Calculated properties

When on Cu(111), the step Cu(P(CH3)3)(a) → Cu(a) + P(CH3)3(a) is calculated with rev-vdW-DF2 (remark: this method puts whole depositions too far uphill), the ΔE of reaction with adsorbates at infinite separation is 0.17 eV.
When Hf(NMe2)4 adsorbed on Mo(110), with half a layer of O in threefold hollows (2×1) (coverage 0.89 per nm², intact) is calculated with r2SCAN+rVV10 (remark: partly dissociated, with a bond stretched by over 18%; at best metastable, as a reacted form is lower in r2SCAN+rVV10), the Q_Bader(adsorbate), net is 0.29 e and the Φ(with adsorbate) − Φ(without adsorbate) is -1.43 eV.